First-principles data

Compound  Case  Functional  Remark  Result
amorphous SiO<sub>2</sub> with 4.1 × 10¹⁴ OH groups/cm²  reaction O-H* + InMe3 → O-InMe2* + CH4 (first ligand exchange), computational cell spanning 1.45 nm^2  HSE06-D3(BJ)//r2SCAN+rVV10 with a CCSD(T) cluster correction  not checked against measurements; one patch of a glass that a learned potential made  ΔE<sub>ads</sub> of the pre-reaction complex (negative when bound) -0.84 eV; ΔE<sub>rxn</sub> (separated reactants → separated products) -1.95 eV; ΔE<sub>rxn</sub> from separated reactants to products still adsorbed on the surface -2.04 eV; energy change on desorption of the product molecule (adsorbed → gas) 0.10 eV
Si(100)-(2×1), with one H on each dimer atom  etch step (*Ge)2(*SiH)SiH + H2O2(g) → (*Ge)2SiH(OH) + *SiH(OH) (H2O2 breaking the Si-Si dimer bond; Ge in place of two of the site's Si neighbours), 1.18 nm² cell  HSE06-D3(BJ)//r2SCAN+rVV10  not checked against measurements  ΔE<sub>ads</sub> before reaction (negative if bound) -0.21 eV; ΔE<sub>rxn</sub> (separated reactants → product, most favourable site found) -5.19 eV
Si0.5Ge0.5(100)-(2×1), with one F on each dimer atom  etch step (*Ge)(*Si)SiF2 + HF(g) → (*Si)SiF3 + *GeH (HF breaking the Si-Ge back bond; once the site has reacted with 1 F2), at a site where one Si atom starts bonded to F at 1.59, F at 1.59, Si at 2.34, Ge at 2.38 Å, 1.22 nm² cell  HSE06-D3(BJ)//r2SCAN+rVV10  not checked against measurements; one random arrangement of the alloy  ΔE<sub>ads</sub> before reaction (negative if bound) -0.42 eV; energy of the product relative to the separated reactants -0.84 eV
4H-SiC(0001), with one OH on each top Si atom  reaction O-H* + MoO2Cl2 → O-MoO2Cl* + HCl (first ligand exchange), 0.98 nm² simulation cell  r2SCAN+rVV10  not checked against measurements; on the hexagonally stacked one of this polytype's two terraces  adsorption energy of the reactant before it reacts (negative values mean binding) -0.45 eV; ΔE<sub>rxn</sub> from the separated reactants to the separated products -0.32 eV; energy change from the separated reactants to the separated products, at the energetically preferred site found -0.40 eV; reaction energy to the adsorbed product state, referenced to the separated reactants, before desorption -0.66 eV; energy needed to release the adsorbed product into the gas phase 0.34 eV
hydroxylated rutile SnO<sub>2</sub> (110) surface with terminal and bridging OH densities of 4.7 and 4.7 nm⁻² respectively  reaction O-H* + InCl3 → O-InCl2* + HCl (first ligand exchange), 1.29 nm² simulation cell  ωB97M-V//r2SCAN+rVV10  not checked against measurements; sensitive to the slab's thickness  adsorption energy of the reactant before it reacts (negative values mean binding) -1.86 eV; energy change from the separated reactants to the separated products, at the energetically preferred site found -0.75 eV
β-Si3N4(0001) with 6.0 NH2 and 6.0 NH per nm²  etch step (*N)2(*NH)SiH + HF(g) → (*N)2(*NH)SiF + H2(g) (HF replacing H), 1.50 nm² cell  r2SCAN+rVV10  not checked against measurements  ΔE<sub>ads</sub> prior to reaction (< 0 when bound) -0.61 eV; ΔE (separated reactants → separated products) -1.63 eV; E(adsorbed products) − E(separated reactants) -1.70 eV; energy required to desorb the volatile reaction product 0.07 eV
hydrogen-passivated germanium (001) surface with 2×1 periodicity  reaction GeH2(g) + H* → GeH3* (insertion in a surface bond) at a surface Ge atom, 2.56 nm² simulation cell  rev-vdW-DF2//r2SCAN+rVV10  not checked against measurements  adsorption energy of the reactant before it reacts (negative values mean binding) -0.98 eV; E(product) − E(separated reactants) -2.13 eV
fluorinated α-Al2O3(0001), with 15.3 F per nm²  ligand transfer F* + Si(CH3)4 → CH3* + SiF(CH3)3, which hands CH3 to a top Al atom (originally bonded to 3 O and 3 F), 1.37 nm² cell  RPBE//r2SCAN+rVV10  not checked against measurements  ΔE<sub>ads</sub> before reaction (negative if bound) 0.16 eV; reaction energy with the surface in its lowest-energy configuration found, separated reactants to separated products 1.45 eV
bare NiSi(010), in the setting Pnma, whose b is the shortest axis  etch step CH3Cl(g) → CH3 (on 1 Si) + Cl (on 1 Si) (CH3Cl breaking its C-Cl bond), 1.13 nm² cell  rev-vdW-DF2//r2SCAN+rVV10  not checked against measurements; the surface is metastable, as it has a lower form  ΔE<sub>ads</sub> before reaction (negative if bound) -0.46 eV; energy of the product relative to the separated reactants -2.68 eV
hydroxylated monoclinic ZrO2(001), with 7.5 bridging OH per nm²  reaction O-H* + MoO2Cl2 → O-MoO2Cl* + HCl (first ligand exchange), 1.07 nm² cell  ωB97M-V//r2SCAN+rVV10  not checked against measurements  adsorption energy of the reactant before it reacts (negative values mean binding) -2.10 eV; ΔE<sub>rxn</sub> from the separated reactants to the separated products -1.50 eV; reaction energy to the adsorbed product state, referenced to the separated reactants, before desorption -1.70 eV; energy needed to release the adsorbed product into the gas phase 0.20 eV
β-ZrF4(100) with one added ZrF4 unit  ligand transfer F* + SiHCl(CH3)2 → Cl* + SiHF(CH3)2, which hands Cl to the added Zr atom (originally bonded to 6 F), 1.54 nm² cell  ωB97M-V//r2SCAN+rVV10  not checked against measurements  ΔE<sub>ads</sub> before reaction (negative if bound) -0.68 eV; ΔE<sub>rxn</sub> (separated reactants → separated products) -0.09 eV; reaction energy to the adsorbed products, referenced to the separated reactants, excluding desorption -0.92 eV; energy of the desorbed gaseous product relative to its adsorbed state 0.83 eV